a-Ga-Zn-O (cation ratio Ga:Zn = 1:1), O atom (of a hydroxyl; neighbours Zn at 2.04 Å (which has 4 O), Zn at 2.08 Å (4 O), Zn at 2.15 Å (4 O); H at 0.983 Å; 0.98 Å from the defect) at interstitial H (charge +1; as a hydroxyl; nearest metals Zn at 2.4 Å, Zn at 2.5 Å, Zn at 2.5 Å, Ga at 3.0 Å and Zn at 3.0 Å), broadening of 1 eV, energy axis shifted so the ZnO peak matches experiment; r2SCAN with half a core hole (remark: not checked against measurements; a learned potential made the glass); absorption cross-section at the only O K-edge peak 1.63 Mb